compound & symmetry & theory & result \\
\hline
Ba₂LaVO₆ & No. 225 & r2SCAN & avg. Bader charge (Ba) 1.59 e; avg. Bader charge (La) 2.05 e; avg. Bader charge (V) 2.41 e; avg. Bader charge (O) -1.27 e \\
YNi₄Ge₂ & No. 136 & r2SCAN & avg. Bader charge (Y) 1.70 e; avg. Bader charge (Ni) -0.22 e; avg. Bader charge (Ge) -0.42 e \\
Sr2NiSn3 & Fmmm & r2SCAN & avg. Bader charge (Sr) 1.41 e; avg. Bader charge (Ni) -0.62 e; avg. Bader charge (Sn) -0.73 e \\
HfMo₄ & No. 12 & r2SCAN & avg. Bader charge (Hf) 1.03 e; avg. Bader charge (Mo) -0.26 e \\
AgIn₂Ga₉ & No. 123 & r2SCAN & avg. Bader charge (Ag) -0.25 e; avg. Bader charge (In) 0.22 e; avg. Bader charge (Ga) -0.02 e \\
Au₃Bi & No. 194 & r2SCAN & avg. Bader charge (Au) -0.26 e; avg. Bader charge (Bi) 0.77 e \\
KH3As4O12 & P1 & r2SCAN & avg. Bader charge (K) 0.91 e; avg. Bader charge (H) 0.64 e; avg. Bader charge (As) 2.87 e; avg. Bader charge (O) -1.19 e \\
Zr₂IrGe₂ & No. 12 & r2SCAN & avg. Bader charge (Zr) 1.56 e; avg. Bader charge (Ir) -1.65 e; avg. Bader charge (Ge) -0.73 e \\
RbLuAs₂S₇ & No. 5 & r2SCAN+rVV10 & avg. Bader charge (Rb) 0.87 e; avg. Bader charge (Lu) 1.99 e; avg. Bader charge (As) 1.18 e; avg. Bader charge (S) -0.75 e \\
RbCaNpBr₆ & No. 163 & r2SCAN+U & avg. Bader charge (Rb) 0.88 e; avg. Bader charge (Ca) 1.57 e; avg. Bader charge (Np) 2.01 e; avg. Bader charge (Br) -0.74 e \\
Ca₂AgGa₃Al₄ & No. 115 & r2SCAN & avg. Bader charge (Ca) 1.38 e; avg. Bader charge (Ag) -1.37 e; avg. Bader charge (Ga) -1.87 e; avg. Bader charge (Al) 1.05 e \\
Rb₂LaCeO₄ & No. 10 & r2SCAN+U & avg. Bader charge (Rb) 0.80 e; avg. Bader charge (La) 2.04 e; avg. Bader charge (Ce) 2.04 e; avg. Bader charge (O) -1.42 e \\
V₂Ni₅Rh₂ & No. 2 & r2SCAN & avg. Bader charge (V) 1.09 e; avg. Bader charge (Ni) -0.19 e; avg. Bader charge (Rh) -0.63 e \\
K₆TlF₁₂ & No. 148 & r2SCAN & avg. Bader charge (K) 0.90 e; avg. Bader charge (Tl) 1.91 e; avg. Bader charge (F) -0.61 e \\
CHN₅O₂ & No. 4 & r2SCAN+rVV10 & avg. Bader charge (C) 1.46 e; avg. Bader charge (H) 0.56 e; avg. Bader charge (O) -0.46 e; avg. Bader charge (N) -0.22 e \\
Cs8I3Br5 & R-3m & r2SCAN+rVV10 & avg. Bader charge (Cs) 0.83 e; avg. Bader charge (I) -0.81 e; avg. Bader charge (Br) -0.84 e \\
La₃MgGa₂ & No. 123 & r2SCAN & avg. Bader charge (La) 1.07 e; avg. Bader charge (Mg) -0.46 e; avg. Bader charge (Ga) -1.37 e \\
Ce₃Au₆Sn₅ & No. 59 & r2SCAN & avg. Bader charge (Ce) 1.56 e; avg. Bader charge (Au) -0.91 e; avg. Bader charge (Sn) 0.16 e \\
Ag₃Sn₃Se₈ & No. 166 & r2SCAN+rVV10 & avg. Bader charge (Ag) 0.38 e; avg. Bader charge (Sn) 1.36 e; avg. Bader charge (Se) -0.65 e \\
La₂Pt₄CuGe₃ & No. 115 & r2SCAN & avg. Bader charge (La) 1.68 e; avg. Bader charge (Pt) -1.07 e; avg. Bader charge (Cu) 0.11 e; avg. Bader charge (Ge) 0.27 e \\
Sr₂YMnO₅ & No. 36 & r2SCAN+U & avg. Bader charge (Sr) 1.57 e; avg. Bader charge (Y) 2.16 e; avg. Bader charge (Mn) 1.72 e; avg. Bader charge (O) -1.41 e \\
Ca₈Zn₂Sn & No. 44 & r2SCAN & avg. Bader charge (Ca) 1.16 e; avg. Bader charge (Zn) -3.21 e; avg. Bader charge (Sn) -2.88 e \\
TaVRh & No. 38 & r2SCAN & avg. Bader charge (Ta) 0.78 e; avg. Bader charge (V) 0.51 e; avg. Bader charge (Rh) -1.29 e \\
TaNb2Mo3 & P4/mmm & r2SCAN & avg. Bader charge (Ta) 0.55 e; avg. Bader charge (Nb) 0.58 e; avg. Bader charge (Mo) -0.57 e \\
Ta₂Ni₂Pt & No. 127 & r2SCAN & avg. Bader charge (Ta) 1.51 e; avg. Bader charge (Ni) -0.89 e; avg. Bader charge (Pt) -1.24 e \\
BaPuN₂ & No. 194 & r2SCAN & avg. Bader charge (Ba) 1.28 e; avg. Bader charge (Pu) 1.99 e; avg. Bader charge (N) -1.64 e \\
Fr₂AgScBr₆ & No. 225 & r2SCAN+rVV10 & avg. Bader charge (Fr) 0.87 e; avg. Bader charge (Ag) 0.57 e; avg. Bader charge (Sc) 1.91 e; avg. Bader charge (Br) -0.70 e \\
C₁₀H₁₀AuN₂S₈ & No. 2 & r2SCAN+rVV10 & avg. Bader charge (N) -1.25 e; avg. Bader charge (H) 0.04 e; avg. Bader charge (Au) 0.41 e; avg. Bader charge (C) 0.04 e; avg. Bader charge (S) 0.15 e \\
Cr₂Mn₂₁C₆ & No. 1 & r2SCAN & avg. Bader charge (Cr) 0.50 e; avg. Bader charge (Mn) 0.39 e; avg. Bader charge (C) -1.54 e \\
C₁₂H₉ClMnN₈ & No. 2 & r2SCAN+rVV10 & avg. Bader charge (Mn) 1.53 e; avg. Bader charge (C) 0.18 e; avg. Bader charge (N) -0.54 e; avg. Bader charge (H) 0.10 e; avg. Bader charge (Cl) -0.25 e \\
La₅BiSb₄ & No. 166 & r2SCAN+rVV10 & avg. Bader charge (La) 1.59 e; avg. Bader charge (Bi) -1.53 e; avg. Bader charge (Sb) -1.61 e \\
ScTiRh2 & P4/mmm & r2SCAN & avg. Bader charge (Sc) 1.56 e; avg. Bader charge (Ti) 1.45 e; avg. Bader charge (Rh) -1.51 e \\